| formula | symmetry | system | method | remark | surface energy [J/m2] |
|---|---|---|---|---|---|
| B3NPAs | Cm | (010) surface, 7.4 Å film | GGA-PBEsol | - | 0.10 |
| As2Au4Ba | C2/m | (100)-oriented surface, film 12.0 angstroms in thickness | OFR2 | doubtful: it includes the strain energy of another functional's geometry | 0.64 |
| ordered TaW0.8Mo0.2 | P4/mmm | (101)-oriented surface, film 12.6 angstroms in thickness | r²SCAN | - | 3.59 |
| Ni2SbSn | Pbcm | (010)-oriented surface, film 10.2 angstroms in thickness | LDA | doubtful: it includes the strain energy of another functional's geometry | 1.30 |
| InPd8Sn2 | Immm | (001)-oriented surface, film 18.2 angstroms in thickness | PET-OMat-S (machine-learned potential) | - | 1.24 |
| AgCoTi4 | P4/mmm | (101)-oriented surface, film 11.3 angstroms in thickness | r2SCAN+rVV10 | doubtful: it includes the strain energy of another functional's geometry | 2.49 |
| BaCaF2 | R-3m | (10-10) surface, 6.3 Å film | r²SCAN | - | 0.57 |
| GaKSe2 | C2/c | (001)-oriented surface, film 21.4 angstroms in thickness | optB88-vdW | doubtful: it includes the strain energy of another functional's geometry | 0.43 |
| D022 MoNi3 | I4/mmm | (100)-oriented surface, film 3.5 angstroms in thickness | GGA-PBEsol | - | 2.92 |
| ordered Ta0.6Nb0.4C | Immm | (001)-oriented surface, film 15.7 angstroms in thickness | LDA | doubtful: it includes the strain energy of another functional's geometry | 4.01 |
| Y3Cu2Zn4 | C2/m | (001) surface, 15.1 Å film | r2SCAN+SOC | doubtful: it includes the strain energy of another functional's geometry | 1.06 |
| GaInPSb | Pmm2 | (100)-oriented surface, film 14.7 angstroms in thickness | r2SCAN+rVV10 | - | 0.52 |